Calculated properties

r2SCAN ΔSCF on r2SCAN+rVV10 geometries predicts that an N atom (in C2H7N, which has no bond to the surface; bonded to H and 2 C; accepting an H bond from O, donating an H bond to O) of reacted Hf(NMe2)4 (split into C6H19HfN3 (with H from the slab, on Hf and O) and C2H7N (with H from the slab, with no bond to the surface)) on hydroxylated monoclinic HfO2(-111), with 2.3 terminal OH, 2.3 bridging OH and 2.3 H2O per nm² (coverage 0.76 per nm²) (remark: its lab check passed, but had no case like this; other products may be lower) has a core-level N 1s binding energy (from the vacuum level of the adsorbate-free surface, calibrated to one measured line) of 404.81 eV.